Calculated properties

At the r²SCAN shifted to the HSE06 gap level, ZnMnPa2O8 in C2 shows a direct absorption onset at α = 1 μm⁻¹ of 3.22 eV, a calculated absorption threshold measured from the band-gap energy of 0.09 eV, a direct absorption onset at α = 10 μm⁻¹ of 3.75 eV, a 589 nm absorption coefficient due to k-conserving transitions of 0.00 per μm and a photovoltaic efficiency limit of a 0.5 μm film from direct optical transitions of 2.6 %.

At the r²SCAN shifted to the HSE06 gap level, Sr3CaTa2O9 in P2_1/c shows a direct absorption onset at α = 1 μm⁻¹ of 5.59 eV, a calculated absorption threshold measured from the band-gap energy of 0.21 eV, a direct absorption onset at α = 10 μm⁻¹ of 5.79 eV, a 589 nm absorption coefficient due to k-conserving transitions of 0.00 per μm and a photovoltaic efficiency limit of a 0.5 μm film from direct optical transitions of 0.0 %.

At the r²SCAN shifted to the HSE06 gap level, Cs2CeNp3O12 in R-3m shows a direct absorption onset at α = 1 μm⁻¹ of 4.34 eV, a calculated absorption threshold measured from the band-gap energy of 0.98 eV, a direct absorption onset at α = 10 μm⁻¹ of 4.43 eV, a 589 nm absorption coefficient due to k-conserving transitions of 0.00 per μm and a photovoltaic efficiency limit of a 0.5 μm film from direct optical transitions of 0.3 %.

At the r²SCAN+U shifted to the HSE06 gap level, Li2USnCl8 in P-1 shows a direct absorption onset at α = 1 μm⁻¹ of 3.20 eV, a calculated absorption threshold measured from the band-gap energy of 0.48 eV, a direct absorption onset at α = 10 μm⁻¹ of 4.95 eV, a 589 nm absorption coefficient due to k-conserving transitions of 0.00 per μm and a photovoltaic efficiency limit of a 0.5 μm film from direct optical transitions of 3.6 %.

According to r²SCAN shifted to the HSE06 gap, GdVO2(SeO3)2 in P2_1/m has a direct absorption onset at α = 1 μm⁻¹ of 2.75 eV, a calculated absorption threshold measured from the band-gap energy of 0.00 eV, a direct absorption onset at α = 10 μm⁻¹ of 3.14 eV, a 589 nm absorption coefficient due to k-conserving transitions of 0.00 per μm and a photovoltaic efficiency limit of a 0.5 μm film from direct optical transitions of 7.8 %.

At the r²SCAN shifted to the HSE06 gap level, KSb4O6I in P6/mmm shows a direct absorption onset at α = 1 μm⁻¹ of 3.86 eV, a calculated absorption threshold measured from the band-gap energy of 0.51 eV, a direct absorption onset at α = 10 μm⁻¹ of 3.91 eV, a 589 nm absorption coefficient due to k-conserving transitions of 0.00 per μm and a photovoltaic efficiency limit of a 0.5 μm film from direct optical transitions of 0.2 %.

At the r²SCAN+U shifted to the HSE06 gap level, mozartite CaMnSiO4(OH) shows a direct absorption onset at α = 1 μm⁻¹ of 3.32 eV, a calculated absorption threshold measured from the band-gap energy of 0.41 eV, a direct absorption onset at α = 10 μm⁻¹ of 3.84 eV, a 589 nm absorption coefficient due to k-conserving transitions of 0.00 per μm and a photovoltaic efficiency limit of a 0.5 μm film from direct optical transitions of 1.9 %.

At the r²SCAN shifted to the HSE06 gap level, calcium zinc oxysulfide in P6_3mc shows a direct absorption onset at α = 1 μm⁻¹ of 4.07 eV, a calculated absorption threshold measured from the band-gap energy of 0.03 eV, a direct absorption onset at α = 10 μm⁻¹ of 4.87 eV, a 589 nm absorption coefficient due to k-conserving transitions of 0.00 per μm and a photovoltaic efficiency limit of a 0.5 μm film from direct optical transitions of 0.0 %.